HSE06 hybrid DFT predicts that the F–Sc complex (F_O–Sc_Hf) in ferroelectric orthorhombic HfO2 (charge +1, spin 1/2, on the O site with 3 Hf at a mean 2.10 Å, about C1 symmetry, nucleus: Hf with 7 O at 2.03 to 2.24 Å, 2.24 Å from the atom with the most spin) (remark: a lower, rearranged state exists; the electron may be partly the host's own; the isotropic part lacks core polarization) has an isotropic hyperfine coupling constant of ¹⁷⁷Hf of -15.4 MHz and a ¹⁷⁷Hf anisotropic hyperfine parameter b (A∥ = a + 2b) of -0.66 MHz.